First-principles data

Pb3ZnSe2Te2 [Pmm2] was studied in HSE, where its theoretical band gap equals 0.90 eV.
Within PBEsol+SOC, CoNi2Hg [P4/mmm] (on the lattice of CoNi2Zn) is found to have a theoretical band gap of 0.00 eV.
Within HSE, hexagonal CsPuCO₅ [P6₃/mmc] is found to have a theoretical band gap of 4.45 eV.
Within HSE, NaLa2Se3 [P-3m1] is found to have a theoretical band gap of 0.00 eV.
rhombohedral ScCoF₆ [R3̄] was studied in BEEF-vdW, where its theoretical band gap equals 0.00 eV.
Within MS-PBEl, triclinic CuAg₃Si₂Se₆ [P1] (at 6 GPa) is found to have a theoretical band gap of 0.77 eV.
monoclinic GaAs₅ [Cc] (at 6 GPa) was studied in HSE06+D3(BJ), where its theoretical band gap equals 0.00 eV.
Within HSE, trigonal ordered Cd₀.₂₅Hg₀.₅Zn₀.₂₅S [P3m1] is found to have a theoretical band gap of 1.14 eV.
trigonal BaBe₂ZnB₂O₆F₂ [P3̄] was studied in HSE, where its theoretical band gap equals 7.13 eV.
Within optB88-vdW, triclinic Ag₃AuCd₂O₈ [P1̄] is found to have a theoretical band gap of 0.89 eV.
monoclinic ordered In₀.₇₅Ga₀.₂₅P₀.₅Sb₀.₅ [Cm] was studied in HSE, where its theoretical band gap equals 0.29 eV.
monoclinic ordered Ge₀.₇₅Si₀.₂₅ [C2/m] (+0.5% axial strain in the [100] direction) was studied in r²SCAN, where its theoretical band gap equals 0.63 eV.
Within DFT-LDA, WNi4 [I4/m] (on the lattice of MnNi4) is found to have a theoretical band gap of 0.00 eV.
Within PBEsol+D3(BJ), SO2 [Aea2] is found to have a theoretical band gap of 2.87 eV.
SrNiPdAlSi [Pma2] (on the lattice of SrNiPdGaSi) was studied in r²SCAN, where its theoretical band gap equals 0.00 eV.
Within r²SCAN, cubic PuPt₂ [Fd3̄m] is found to have a theoretical band gap of 0.00 eV. Measurements on PuPt2 (Fd-3m) find a band gap of 0 eV (MgCu2 type, metallic, no gap).
CsRb3S2 [P-4m2] was studied in DD-r²SCANH, where its theoretical band gap equals 3.97 eV.
Within PBEsol+U+SOC, tetragonal BaEu₄Y₄ [I4/mmm] is found to have a theoretical band gap of 0.00 eV.
La2PdPtGa2N2 [P21/m] was studied in r²SCAN, where its theoretical band gap equals 0.00 eV.
Within WC, orthorhombic NiAuIn [Imma] (+0.8% axial strain in the [010] direction) is found to have a theoretical band gap of 0.00 eV.
Within SCAN+rVV10, trigonal GeAs₄STe₆ [P3̄m1] (+1% equibiaxial strain in (0001)) is found to have a theoretical band gap of 0.34 eV.
Within GW (G0W0@PBEsol), AlB2 [P6/mmm] (-1% uniaxial strain along [1-100]) is found to have a theoretical band gap of 0.00 eV.
monoclinic ordered Rb₁.₅Na₀.₅AuAs [Pm] was studied in HSE, where its theoretical band gap equals 1.30 eV.
CsCl-type caesium bromide [Pm3̄m] was studied in r²SCAN, where its theoretical band gap equals 5.17 eV. In the lab, it shows a band gap of 7.18 eV.